First-principles data

a free-standing (111) film of 10 cation layers cut from polar orthorhombic (Pca21) Hf0.5Zr0.5O2, polar axis c, Hf and Zr in alternate planes, with 1 × (F⁻ added on the positive face and O replaced by F on the negative face) per 45 Å² cell; one-shot HSE06 on r2SCAN+rVV10 orbitals and geometries (remark: not checked against measurements; the k-mesh can miss a band edge); surface ionization energy at the positive end of the polarization 8.12 eV; ionisation energy at the polarisation's negative face 7.29 eV; E$_{vac}$ − E$_{CBM}$ at the positive polar face 2.98 eV; electron affinity χ of the negatively poled surface 2.14 eV; computed band gap (counting any surface states) 5.14 eV
β-Ga$_2$O$_3$ film (C2/m phase, (001) orientation, free-standing, 5 cation layers), indexed on a 12.2 × 3.0 × 5.8 Å cell, bare; r2SCAN+rVV10 (remark: the same calculation in HSE06 missed its lab check; the k-mesh can miss a band edge); IP (bulk VBM, higher-vacuum-level side) 9.68 eV
freestanding nanosheet of polar Pmn2_1-phase HfO$_2$ with (010) faces and 6 cation layers, indexed on a 3.4 × 5.1 × 3.8 Å cell, with 1 H2O taken up on each face per 26 Å² cell; HSE06 on r2SCAN+rVV10 geometries (remark: not checked against measurements; sensitive to the arrangement of H; the k-mesh can miss a band edge); mean ionization potential (IP) of the top and bottom surfaces 7.50 eV; electron affinity averaged over both surfaces 1.56 eV; computed band gap (counting any surface states) 5.92 eV
a free-standing (210) film of 4 cation layers cut from brookite (Pbca) TiO2, indexed on a 9.2 × 5.4 × 5.1 Å cell, with 4 HF taken up on each face per 73 Å² cell; one-shot HSE06 on r2SCAN+rVV10 orbitals and geometries (remark: not checked against measurements; sensitive to the arrangement of H; the k-mesh can miss a band edge); mean ionization potential (IP) of the top and bottom surfaces 8.54 eV
freestanding (110) film of cubic-phase CeO$_2$ (fluorite, space group Fm-3m) with a thickness of 8 cation layers, with 1 × (3 O replaced by 2 N) on each face per 42 Å² cell; r2SCAN+rVV10 (remark: the same calculation in HSE06 missed its lab check; the k-mesh can miss a band edge); ionisation potential from the bulk valence band maximum averaged over the two faces 4.83 eV
free-standing (100) film of body-centred-tetragonal ZnO, space group P42/mnm, 6 cation layers thick, indexed on a 5.5 × 5.5 × 3.3 Å cell, 2×1 cell, with 4 H2O taken up on each face per 36 Å² cell; one-shot HSE06 on r2SCAN+rVV10 orbitals and geometries (remark: not checked against measurements; some molecules are loosely bound and turn easily; sensitive to the arrangement of H; the k-mesh can miss a band edge); mean ionization potential (IP) of the top and bottom surfaces 7.00 eV; electron affinity averaged over both surfaces 4.06 eV; computed band gap (counting any surface states) 2.93 eV
free-standing (111) slab of polar orthorhombic (Pca21) ZrO$_2$ with 6 cation layers, polar axis c, 1×2 cell, with 2 × (OH⁻ added on the positive face and H⁺ added on the negative face), doped with 2 Al for Zr and 1 O vacancy per 92 Å² cell, dopants in the outermost cation layer at the polarization's negative face; r2SCAN+rVV10 (remark: not checked against measurements; includes a lasting rearrangement of the host; sensitive to the arrangement of H; the k-mesh can miss a band edge); surface ionization energy at the positive end of the polarization 6.50 eV; ionisation energy at the polarisation's negative face 6.37 eV; E$_{vac}$ − E$_{CBM}$ at the positive polar face 2.33 eV; electron affinity χ of the negatively poled surface 2.20 eV; computed band gap (counting any surface states) 4.17 eV
a free-standing (101) film of 6 cation layers cut from tetragonal (P42/nmc) Hf0.5Zr0.5O2, indexed on a 3.6 × 3.6 × 5.2 Å cell, Hf and Zr in alternate planes, bare, doped with 1 Mg for Hf and 1 O vacancy per 45 Å² cell, dopants in the middle layers; r2SCAN+rVV10 (remark: not checked against measurements; includes the doped film's leaving its phase; the k-mesh can miss a band edge); ionization potential (IP) at the face with the higher vacuum level 6.69 eV; ionization energy of the surface with the lower vacuum level 6.62 eV; electron affinity E$_{ea}$ of the termination with the higher vacuum energy 2.61 eV; E$_{vac}$ − E$_{CBM}$ on the side where the vacuum level is lower 2.54 eV; computed band gap (counting any surface states) 4.08 eV
β-Ga$_2$O$_3$ film (C2/m phase, (100) orientation, free-standing, 6 cation layers), indexed on a 12.2 × 3.0 × 5.8 Å cell, 2×1 cell, bare, doped with 2 Zn for Ga and 1 O vacancy per 35 Å² cell, dopants in the middle layers; r2SCAN+rVV10 (remark: not checked against measurements; the k-mesh can miss a band edge); ionization potential (IP) at the face with the higher vacuum level 7.24 eV; ionization energy of the surface with the lower vacuum level 7.12 eV; electron affinity E$_{ea}$ of the termination with the higher vacuum energy 4.73 eV; E$_{vac}$ − E$_{CBM}$ on the side where the vacuum level is lower 4.62 eV; computed band gap (counting any surface states) 2.50 eV
a free-standing (101) film of 6 cation layers cut from tetragonal (P42/nmc) HfO2, indexed on a 3.6 × 3.6 × 5.2 Å cell, with 2 H2O taken up on each face, doped with 2 Y for Hf and 1 O vacancy per 45 Å² cell, dopants in the outermost cation layer at the face with the lower vacuum level before doping; one-shot HSE06 on r2SCAN+rVV10 orbitals and geometries (remark: not checked against measurements; includes the doped film's leaving its phase; sensitive to the arrangement of H; the k-mesh can miss a band edge); ionisation potential at the surface with the higher vacuum level before doping 7.73 eV; ionisation energy at the face with the lower vacuum level before doping 4.49 eV; E$_A$ at the face with the higher vacuum level prior to doping 4.12 eV; EA of the face with the lower vacuum level before doping 0.89 eV; computed band gap (counting any surface states) 3.61 eV
M-phase (P21/c) ZrO$_2$ ($\bar{1}$11) film with 6 layers of metal ions and vacuum on both sides, with 2 H2O taken up on each face, doped with 1 Si for Zr per 44 Å² cell, dopants in the middle layers; r2SCAN+rVV10 (remark: not checked against measurements; sensitive to the arrangement of H; the k-mesh can miss a band edge); ionization potential (IP) at the face with the higher vacuum level 6.68 eV; ionization energy of the surface with the lower vacuum level 6.22 eV; electron affinity E$_{ea}$ of the termination with the higher vacuum energy 2.65 eV; E$_{vac}$ − E$_{CBM}$ on the side where the vacuum level is lower 2.18 eV; computed band gap (counting any surface states) 4.04 eV
unsupported (0001) slab of corundum-type α-Al$_2$O$_3$ (space group R$\bar{3}$c) containing 7 cation layers, indexed on a 4.8 × 4.8 × 13.0 Å cell, 2×2 cell, bare, doped with 1 Sc for Al per 78 Å² cell, dopants in the second cation layer; one-shot HSE06 on r2SCAN+rVV10 orbitals and geometries (remark: not checked against measurements; the k-mesh can miss a band edge); E$_{vac}$ − E$_{VBM}$ at the surface closest to the dopants 7.35 eV; ionization energy at the surface far from the dopants 7.47 eV; electron affinity of the surface near the dopants 1.19 eV; electron affinity of the far surface 1.31 eV; computed band gap (counting any surface states) 6.16 eV
a free-standing (001) film of 6 cation layers cut from antipolar orthorhombic (Pbca) ZrO2, indexed on a 10.1 × 5.3 × 5.1 Å cell, with 2 HF taken up on each face per 53 Å² cell; r2SCAN+rVV10 (remark: the same calculation in HSE06 missed its lab check; sensitive to the arrangement of H; the k-mesh can miss a band edge); ionisation potential from the bulk valence band maximum averaged over the two faces 7.33 eV